When a defect pair of substitutional Zr on the Si site and substitutional Al on the Si site in α-quartz SiO2 (No. 154) (charge 0, spin 1/2, about C1 symmetry, nucleus: O with 1 Al at 1.80 Å and 1 Zr at 2.03 Å, with the most spin) is calculated with r²SCAN on HSE06 geometries (remark: HSE06, which gave the structure, may spread the hole too far; in a test radical the isotropic part was over 25% off the all-electron value), the ¹⁷O isotropic hyperfine coupling constant is -75.4 MHz and the anisotropic ¹⁷O hyperfine coupling constant b (A∥ = a + 2b) is -95.3 MHz.
We ran HSE06 (partly with r²SCAN force constants) + T-matrix and Boltzmann transport on Nb on Ge's site in diamond-cubic Ge (Fd-3m) (neutral, 1 unpaired electron, Nb relaxed off the site, like an interstitial beside a vacancy, 1e20 defects/cm³) (remark: the same calculation in r2SCAN missed its lab check; leaves out scattering by the defect's spin or reorientation; rough, as its electronic state depends on the k-points) and found that its mean phonon-defect scattering rate at 0.5 THz (mass perturbation only) is 0.00083 ns⁻¹, its mean phonon-defect scattering rate at 1 THz (mass perturbation only) is 0.016 ns⁻¹, its mean phonon-defect scattering rate at 1.5 THz (mass perturbation only) is 0.12 ns⁻¹, its mean phonon-defect scattering rate at 2 THz (mass perturbation only) is 1.1 ns⁻¹, its mean phonon-defect scattering rate at 3 THz (mass perturbation only) is 2.2 ns⁻¹ and its mean phonon-defect scattering rate at 4 THz (mass perturbation only) is 1.0 ns⁻¹.
We ran LAK on r²SCAN geometries on a Zn atom (bonded to 4 O; 3.38 Å from the defect) at an O vacancy holding one H (charge +1; as H on metal; the missing O was bonded to 4 Zn; nearest metals Zn at 1.8 Å, Zn at 1.8 Å, Zn at 2.0 Å, Zn at 2.4 Å and Zn at 3.1 Å) in amorphous In-Zn oxide (In:Zn = 1:2) (remark: such values missed their lab check; a learned potential made the glass) and found that its C_Q (e²qQ/h) of ⁶⁷Zn is -6.1 MHz.
When the gas-phase oxygen transfer Pt(CH3)2(CO)2 + N2O → PtO(CH3)2(CO)2 + N2 is calculated with CCSD(T)//ωB97X-D3(BJ) (remark: the same calculation in ωB97M-V missed its lab check on transition metals' reaction enthalpies; a species has a lower, rearranged form), the 298 K reaction enthalpy is 22.6 kJ mol⁻¹.
When substitutional Gd on the Li site in ferroelectric NbLiO3 (chemical potentials referenced to the elemental phases) is calculated with HSE06 (remark: the guest's 4f shell is frozen; not checked against measurements), the defect formation energy at mid-gap is -4.44 eV, the equilibrium charge state for a mid-gap Fermi level is 2 e, the formation energy at the VBM for charge state +2 is -9.57 eV and the formation energy at the VBM for charge state +1 is -5.07 eV.
We ran RPBE//rev-vdW-DF2 on the surface reaction TaCl5* + Al* ⟶ TaCl4* + AlCl* over Al-terminated Al3Ta(110) with 17.2 nm⁻² of preadsorbed Al (cell cross-section 1.4 nm^2) (remark: an adsorbed state may be short-lived) and found that its activation barrier with respect to the separately adsorbed reactants is 0.18 eV.
When the protonolysis reaction MoI4 + (CH3)3CNH2 → Mo((CH3)3CNH)I3 + HI in the gas phase is calculated with transition-state theory with Eckart tunneling on ωB97M-V//ωB97X-D3(BJ) (remark: this method missed its lab check on rates), the log₁₀ reaction probability per collision (100 °C, high-pressure limit) is -11.4, the log₁₀ reaction probability per collision (200 °C, high-pressure limit) is -10.3, the log₁₀ reaction probability per collision (300 °C, high-pressure limit) is -9.5 and the log₁₀ reaction probability per collision (400 °C, high-pressure limit) is -8.9.
When an O atom (bonded to C and Si, and to Ru of the surface; one of 2 alike) of intact adsorbed Si(nPr)(OMe)3 on Ru(0001) with a quarter monolayer of atomic oxygen adsorbed at hcp hollows in a (2×2) arrangement (areal coverage of 0.57 per square nanometer) is calculated with r²SCAN ΔSCF on r²SCAN+rVV10 geometries (remark: not checked against measurements), the core-level O 1s binding-energy shift (relative to O bonded to C and Si in gaseous Si(nPr)(OMe)3, after adding the adsorbate-free surface's work function) is -0.05 eV, the initial-state part of the O 1s shift (relative to O bonded to C and Si in gaseous Si(nPr)(OMe)3, after adding the adsorbate-free surface's work function) is 2.42 eV and the final-state (screening) part of the O 1s shift (relative to O bonded to C and Si in gaseous Si(nPr)(OMe)3, after adding the adsorbate-free surface's work function) is -2.47 eV.
We ran DD-RSH-CAM on substitutional Fe on the Be site in wurtzite BeO (No. 186) and found that its minimum Fe–O interatomic distance in charge state -1 is 1.98 angstrom, its Fe off-site displacement, q = -1 is 0.01 angstrom, its minimum Fe–O interatomic distance in charge state -2 is 1.98 angstrom, its Fe off-site displacement, q = -2 is 0.16 angstrom, its minimum Fe–O interatomic distance in charge state -4 is 1.98 angstrom and its Fe off-site displacement, q = -4 is 0.08 angstrom.
We ran rev-vdW-DF2 on bond scission in CH3OH* to give CH3* and OH* on Ir(111) with a pre-existing PF3 adlayer of density 2.9 nm⁻² (cell cross-section 1.03 nm^2) (remark: not checked against measurements) and found that its energy of reaction with all species adsorbed separately is -0.01 eV.
When an O atom (bonded to 4 Zn; 3.84 Å from the defect) at interstitial H (charge +1; as a hydroxyl; nearest metals Zn at 2.3 Å, Zn at 2.5 Å, Zn at 2.5 Å, Zn at 2.6 Å and Zn at 2.7 Å) in amorphous Ga-Zn oxide (Ga:Zn = 1:5) is calculated with LAK on r²SCAN geometries (remark: such values missed their lab check; a learned potential made the glass), the ¹⁷O quadrupole coupling constant (C_Q) is -1.82 MHz.
When SiH2Cl2 on δ-Ni2Si(100) in the b < a < c setting, Ni-terminated, precovered with Si (13.4 nm⁻²) (cell cross-section 1.05 nm^2) is calculated with optB88-vdW//rev-vdW-DF2 (remark: the same calculation in rev-vdW-DF2 missed its lab check on clean surfaces), the adsorbate binding energy (negative = attractive) is -0.51 eV.
When a Si₂Ge≡Ge• centre near the SiO2/relaxed Si0.75Ge0.25(001) interface (1.4 Å into the Si0.75Ge0.25 from interface 1, total charge 0, reaction: Ge• + H2O → Ge-OH + H) is calculated with r2SCAN (remark: one path at one site in one model; the released atom ends up bonded, not free; more than one step, with one saddle converged; not checked against measurements), the forward reaction barrier is 1.64 eV.
When C on As's site next to Ga on As's site in zinc-blende GaAs (F-43m) (charge 0, spin 1/2, about Cs symmetry, nucleus: C with 4 Ga at 1.98 to 2.07 Å, part of the defect, 4.34 Å from the atom with the most spin) is calculated with r²SCAN on HSE06 geometries (remark: probably depends on the cell's size), the Voronoi spin population of the atom is -0.002 electrons.
When a missing S atom in zinc-blende ZnS (total magnetization (μB): 1 for q = -1, 0 for q = -2) is calculated with DD-r²SCAN, the (−/2−) double acceptor level above the valence band is 3.37 eV and the (−/2−) double acceptor level below the conduction band is 0.56 eV.
When the aqueous cleavage of the In-O bond of In(OH)2(H2O)-OIn(OH)2(H2O) (a cluster model of In2O3) by F⁻ (3 further explicit waters, etchant at 1 mol/L, a path on which the metal first binds the new group) is calculated with ωB97M-V/SMD//B3LYP-D4 (remark: this method missed its lab check; includes the metal's uptake of water; the metal may hold too few waters; forms with a further bridge, which can be much lower, were left out), the ΔEel(separated reactants → reactant complex) is -124.3 kJ mol⁻¹ and the electronic energy change from the isolated reactants to transition state 2 (In-O bond dissociation) is -92.7 kJ mol⁻¹.
When the third transition state in the aqueous oxidation of the Si-Si bond of Si(OH)2-Si on an edge of a ten-atom cage cut from silicon and capped with H, as on a (100) face (a cluster model of silicon) by H2O2 with HCl (3 further explicit waters, etchant at 1 mol/L, its parts already together, multistep oxidation; at this point: Si-O forms, Si-Si breaks, O-O breaks and H transfer) is calculated with B3LYP-D4/C-PCM, the Si-Si bond distance (bond to the leaving group) is 2.472 angstrom and the unsigned wavenumber of the imaginary mode is 467 cm-1.
We ran r²SCAN on HSE06 geometries on Au on Si's site next to interstitial Mn in diamond cubic Si (Fd-3m) (charge +1, spin 3/2, about C3v symmetry, nucleus: Si with 4 Si at 2.34 to 2.42 Å and 1 Mn at 2.51 Å, 2.51 Å from the atom with the most spin, mean of 3 alike) (remark: may be spin-contaminated; sensitive to the k-mesh) and found that its Voronoi spin population of the atom is 0.059 electrons.
We ran HSE06 on r²SCAN geometries on an O atom (bonded to 2 In and 1 Ga; 2.98 Å from the defect) at an O vacancy holding one H (charge +1; as H on metal; the missing O was bonded to 1 In and 2 Ga; nearest metals Ga at 1.9 Å, Ga at 2.5 Å, In at 2.6 Å, In at 2.9 Å and Ga at 3.6 Å) in amorphous In-Ga-O with In:Ga = 2:1 (remark: such values missed their lab check; a learned potential made the glass) and found that its ¹⁷O quadrupole coupling constant (C_Q) is 4.33 MHz.
When an interstitial P atom in ordered ZnSe0.25S0.75 (No. 215) (chemically ordered alloy, growth conditions giving the lowest formation energy, Δμ(P) = 0 eV with respect to elemental P) is calculated with r²SCAN with HSE06 band edges (remark: a lower state may be missing; not checked against measurements), the formation energy at the VBM for charge state +2 is 1.85 eV, the formation energy at the VBM for charge state +1 is 2.35 eV, the formation energy at the VBM for charge state 0 is 3.31 eV, the formation energy at the VBM for charge state -1 is 5.44 eV and the defect formation energy at mid-gap is 3.31 eV.
We ran rev-vdW-DF2//r²SCAN+rVV10 on the etch step CH2F2(g) → CH2F (on 1 Cu) + F (on 1 Cu), with the surface's Cu-Cu and Cu-Cu formed (CH2F2 breaking its C-F bond) on bare (111) surface of Cu2O (supercell cross-section 1.24 nm²) (remark: not checked against measurements; a higher saddle may lie on the way; the saddle covers only a later part of the step; the saddle covers only part of the step; the surface is metastable, as it has a lower form) and found that its ΔE‡_rev is 0.76 eV.
We ran r²SCAN-D4/SMD//B3LYP-D4 with 12 explicit outer waters on B(H3SiO4)(OH)2(aq) + H2O = B(H3SiO4)(OH)3⁻ + H⁺ (ligand, in any protonation state: silicate) (remark: the same calculation in ωB97M-V/SMD missed its lab check; the method's mean absolute error on like measurements is 2.6 log units) and found that its negative base-10 logarithm of the acid dissociation constant at 25 °C is 6.0.
We ran r²SCAN ΔSCF on HSE06 geometries on an O atom (bonded to 4 Hf at 2.13 to 2.37 Å; 2.1 Å from the defect's centre; 5.2 Å into the monoclinic HfO2 from the interface) at an O vacancy (charge +2; 5.9 Å into the monoclinic HfO2 from the interface) in a stack of (001)-oriented monoclinic HfO2 on amorphous SiO2 (remark: atoms' shifts narrowly missed their lab check; one small model of the interface) and found that its O 1s CLS vs. the average BE in the defect-free m-HfO2 interior is 1.08 eV.
When Be-alloyed rock-salt ZnO containing 4 Be in place of Zn per 16 formula units (one special quasirandom structure, stress-free, space group P1, pseudo-cubic axes ordered a ≤ b ≤ c) is calculated with LDA (remark: the same calculation in PBEsol on the r2SCAN+rVV10 structure missed its lab check; the rock-salt cell is probably only metastable; the rock-salt cell is far from its ideal form; functionals give different forms of the rock-salt cell), the aa component of the electronic dielectric tensor is 4.48, the ε^∞_bb is 4.44 and the high-frequency dielectric constant along c is 4.42.
When an ordered monolayer of the phosphonic acid C6H6F9O3P (R-PO(OH)2 → RPO3H* + H*, R = 1H,1H,2H,2H-perfluorohexyl, H* on a surface anion) on uncovered (110) surface of TiO2 with the rutile structure (grafting density 3.49 molecules/nm², 2 per simulation cell) is calculated with rev-vdW-DF2 (remark: this kind of calculation missed its lab check; sensitive to the slab's thickness; such tilts were far too large; protons moved, so the layer isn't quite the equation's product), the average angle between the molecular tails and the surface normal is 18 °.
We ran HSE06 on a defect pair of substitutional W on the Hf site and substitutional La on the Hf site in monoclinic HfO2 (No. 14) (defect charge 0, electron spin 1/2, point symmetry ~C1) and found that its sum of Hf atomic spin populations is 0.03 electrons, its sum of La atomic spin populations is 0.00 electrons, its sum of O atomic spin populations is 0.22 electrons and its sum of W atomic spin populations is 0.74 electrons.
We ran PBEsol on Pd solute at a Σ27 [1-10](115) symmetric tilt GB in FCC Cu (solute coverage of one atom per 1.00 nm²) (remark: only its sign in r2SCAN was checked against measurements) and found that its Rice-Wang ΔW_sep per solute, most favorable free-surface site on either side of the fracture (< 0 embrittling) is 0.11 eV.
We ran PBEsol on r²SCAN+rVV10 geometries on a shorted capacitor of polar (Pca21) ZrO2 (111) between Ru(0001) electrodes (6 cation planes thick, hcp Ru strained to fit the film, abrupt single-domain model, polarization counted from cubic fluorite, with 1/2 O removed and 1/2 F added for each outermost cation at its top interface, polarized away from the top interface) (remark: not checked against measurements) and found that its change in electron barrier height at the top interface relative to the stoichiometric interface is -0.21 eV.
We ran binary-encounter-Bethe (BEB) theory on G0W0 levels//ωB97X-D3(BJ) on gaseous SiH3(hfac) (name: (hexafluoroacetylacetonato)silane) (remark: not checked against measurements) and found that its total electron ionization cross section at 100 eV is 21.5 Å², its total electron ionization cross section at 200 eV is 18.9 Å², its total electron ionization cross section at 500 eV is 12.1 Å² and its total electron ionization cross section at 1000 eV is 7.61 Å².
When Co_5/IrO2(110) (clean surface) (energetically best arrangement flat on the substrate) is calculated with r²SCAN+rVV10 (remark: may include a change of the surface itself; the thin slab distorts), the shortest Co-Co distance in the cluster is 2.31 angstrom, the d_min(O_surf) is 1.88 angstrom, the total Bader charge of the cluster is 2.91 e, the ms of the cluster (Hirshfeld, net) is 11.3 μB and the E_adh (vs. isolated cluster at its as-adsorbed geometry, positive if bound) is 13.29 eV.
When the WSi2(112) surface reaction CH3C(CH3)CH3* → CH3C(CH2)CH3* + H* (tetragonal structure, Si-terminated slab, 14.5 at./nm² of preadsorbed Si) (cell cross-section 1.24 nm^2) is calculated with harmonic transition-state theory on r²SCAN+rVV10//rev-vdW-DF2 (remark: the same calculation in rev-vdW-DF2 missed its lab check on clean surfaces' barriers; the surface itself rearranges; the layer rearranges into a lower form than its reference; an adsorbed state may be short-lived; the search may have missed a lower arrangement of the layer), the log10(kf/s⁻¹) at 200 °C is -6.0, the log10(kf/s⁻¹) at 300 °C is -2.6 and the log10(kf/s⁻¹) at 400 °C is -0.2.
When vacancy-mediated Hf diffusion in RuSi (No. 221) (substitutional on the Si site, paired with V_Si) is calculated with r2SCAN (remark: not checked against measurements), the solute–vacancy binding enthalpy at 0 K (positive when the pair is bound) is 0.10 eV.